We ran GW (G0W0 from HSE06) on Ga4AlSb2As3 [Imm2, #44] and found that its computed energy band gap is 1.34 eV. We ran HSE06 on coesite (silica) [C2/c, #15] (-2.4% strain along [001], no Poisson relaxation) (remark: doubtful: a label or description may not fit the structure that was computed) and found that its computed energy band gap is 7.81 eV. When unstrained SiO2 (amorphous, fused silica) is measured, the band gap is 8.7 eV. When WAs2 [Cmc21] (-1.5% uniaxial strain along [001]) is calculated with HSE06, the computed energy band gap is 0.00 eV. When Na2Ba2UO2S4 [P-1] (+1.2% uniaxial strain along [001]) is calculated with TASK, the computed energy band gap is 1.81 eV. We ran HSE06+D3(BJ) on C8H12N4 [P-1, #2] (under 1 GPa pressure) and found that its computed energy band gap is 4.75 eV. We ran DD-RSH-CAM on Hf3Pt2NiSi3 [P3m1, #156] and found that its computed energy band gap is 1.01 eV. When YBrClI [P-1, #2] (+1% strain along [010], no Poisson relaxation) is calculated with HSE06+D3(BJ), the computed energy band gap is 3.62 eV. We ran HSE06 on MgZn6S6Se [R3m, #160] and found that its computed energy band gap is 2.80 eV. We ran HSE06 on RbCrS2O8 [P-3] and found that its computed energy band gap is 5.01 eV. We ran WC on niobium (-1% strain applied along the [001] axis) and found that its computed energy band gap is 0.00 eV. When unstrained Nb (Im-3m) is measured, the band gap is 0 eV (a metal, no gap). We ran HSE06 on Pt3Cu3Al2 [Pmmm, #47] and found that its computed energy band gap is 0.00 eV. When Lu6TeO12 [R-3, #148] (keeping the Sc6TeO12 lattice) is calculated with HSE06, the computed energy band gap is 5.10 eV.